Hf₃S₄Se₂ (#164), neutral hafnium-site vacancy (next to 6 S), 36-atom supercell by PBE+D3(BJ) → average outward relaxation of the first-neighbor shell around the defect -0.004 Å, largest host-atom relaxation distance 0.091 Å
CHfN₃Zr₃ (#160), neutral hafnium-site vacancy, 32-atom supercell by PBEsol → average outward relaxation of the first-neighbor shell around the defect 0.120 Å, largest host-atom relaxation distance 0.127 Å
Ni2ZnGe (Fm-3m), neutral Ge vacancy, 32-atom cell by PBEsol → average outward relaxation of the first-neighbor shell around the defect 0.055 Å, largest host-atom relaxation distance 0.095 Å
SnGeSi6 (R3m), neutral Ge vacancy, 32-atom cell by r²SCAN → average outward relaxation of the first-neighbor shell around the defect -0.369 Å, largest host-atom relaxation distance 1.222 Å
NbSe₃TeW (#156), neutral selenium-site vacancy (site 2 of 3), 24-atom supercell by rVV10 → average outward relaxation of the first-neighbor shell around the defect 0.220 Å, largest host-atom relaxation distance 0.327 Å
ordered W₀.₅Mo₀.₅N (#187), neutral tungsten-site vacancy, 36-atom supercell by r²SCAN → average outward relaxation of the first-neighbor shell around the defect 0.080 Å, largest host-atom relaxation distance 0.141 Å
ordered Ga₀.₈Al₀.₂Sb (#8), neutral gallium-site vacancy (site 1 of 2), 30-atom supercell by r²SCAN → average outward relaxation of the first-neighbor shell around the defect -0.312 Å, largest host-atom relaxation distance 0.355 Å
ordered Hf₀.₅Ti₀.₅C (#166), neutral carbon-site vacancy, 28-atom supercell by LDA → average outward relaxation of the first-neighbor shell around the defect 0.087 Å, largest host-atom relaxation distance 0.124 Å
ordered Cd₀.₂Hg₀.₄Zn₀.₄Te (#44), neutral zinc-site vacancy (site 1 of 2), 30-atom supercell by PBEsol → average outward relaxation of the first-neighbor shell around the defect -0.171 Å, largest host-atom relaxation distance 0.229 Å
Ti2HfCN2 (Cm), neutral N vacancy (next to 3 Hf and 3 Ti), under -1.5% of biaxial strain in the (11-20) plane, 24-atom cell by PBEsol → average outward relaxation of the first-neighbor shell around the defect 0.051 Å, largest host-atom relaxation distance 0.086 Å
ordered W₀.₅Mo₀.₅Si₂ (#11), neutral tungsten-site vacancy, 24-atom supercell by r²SCAN → average outward relaxation of the first-neighbor shell around the defect -0.052 Å, largest host-atom relaxation distance 0.073 Å
zincblende AlP, neutral aluminum-site vacancy, 32-atom supercell by PBEsol → average outward relaxation of the first-neighbor shell around the defect -0.098 Å, largest host-atom relaxation distance 0.098 Å